At the PBEsol on r2SCAN geometries level, interstitial H (3.1 Å into the electrode from the electrode's outer plane; nearest its centre are H at 0.0 Å, Ti at 1.7 Å and Ti at 1.7 Å) in a stack of metal-insulator-metal stack of monoclinic (010) HfO2 with (001) TiN electrodes (remark: atoms' shifts narrowly missed their lab check; one small model of the interface; the stack has a lower, rebuilt form) shows a mean initial-state Ti 2p core-level shift (CLS) in binding energy due to the defect for 2 atoms at 1.7 Å from its centre of -0.07 eV, a mean initial-state Ti 2p core-level shift (CLS) in binding energy due to the defect for 2 atoms at 1.9 Å from its centre of 0.03 eV, a mean initial-state N 1s core-level shift (CLS) in binding energy due to the defect for 2 atoms at 1.9 Å from its centre of 0.00 eV, a mean initial-state N 1s core-level shift (CLS) in binding energy due to the defect for 2 atoms at 2.0 Å from its centre of -0.04 eV, a mean initial-state N 1s core-level shift (CLS) in binding energy due to the defect for 6 atoms at 3.4 Å from its centre of -0.02 eV and a defect-induced initial-state Ti 2p core-level shift for one atom 3.4 Å from the defect center of 0.06 eV.